DFT results

formula & method & remark & theoretical insulator bandgap E_g [eV] \\
\hline
4H-SiC/Al0.8Hf0.2O0.97N0.42 interface & dielectric-dependent PBE0 & a learned potential made the glass & 5.13 \\